Calculated properties

1. Si(100)(2×1) with two H atoms per dimer (one on each Si), etch step (*O)(*Si)(*SiH)SiH + HCl(g) → (*Si)(*SiH)SiHCl + *OH (HCl breaking the Si-O back bond; O inserted in one of its back bonds), in-plane cell area of 1.18 nm²: HSE06-D3(BJ)//r²SCAN+rVV10 with a ωB97M-V cluster correction (remark: r2SCAN+rVV10 missed its lab check on barriers) activation energy from the adsorbed state 1.06 eV, TS energy relative to isolated reactants 0.76 eV, Ea,rev 0.24 eV, ΔE‡_overall (maximum of Ej − Ei with state j after state i) 1.06 eV
2. InGaZnO4 quenched into the amorphous state at 3 K ps⁻¹, O atom (bonded to 1 In, 1 Ga and 2 Zn; 3.73 Å from the defect) at interstitial H (charge -1; as a hydroxyl; nearest metals Zn at 2.3 Å, Zn at 2.5 Å, In at 2.6 Å, In at 2.6 Å and Ga at 3.0 Å): r2SCAN (remark: not checked against measurements; a learned potential made the glass; it may ionize in a larger cell; metals trap two of the electrons, and in HSE06 such forms are almost never as stable as charge +1; without the cell's charged background, about 0.2 eV higher per unit of positive charge; with the core hole its sign may differ) initial-state ΔBE(O 1s) vs. the O mean in the defect-free film -0.11 eV, initial-state O 1s core-level binding energy shift relative to the same atom in the defect-free structure -0.34 eV